At the scalar-relativistic MP2 level, an isolated pair of neutral Mo and Pd atoms (lowest electronic state found, head-on collision, by centre-of-mass energy) (remark: not checked against measurements) shows an internuclear separation at closest approach for E = 10 eV of 1.576 Å, an internuclear separation at closest approach for E = 30 eV of 1.376 Å, an internuclear separation at closest approach for E = 100 eV of 1.135 Å, an internuclear separation at closest approach for E = 300 eV of 0.914 Å, an internuclear separation at closest approach for E = 1000 eV of 0.688 Å and an internuclear separation at closest approach for E = 3000 eV of 0.4879 Å. According to optB88-vdW//r2SCAN+rVV10, TiCl4 adsorbed on a full inhibitor layer of aniline (bound by aniline + OH* → C6H6N* + H2O; 2.7 per nm²), less one molecule per cell, on amorphous TiO2 surface bearing 4.1 OH groups per nm² (1.46 nm² of surface per supercell) (remark: not checked against measurements; one patch of a glass that a learned potential made) has a non-dissociative adsorption energy (negative if bound) of -1.97 eV.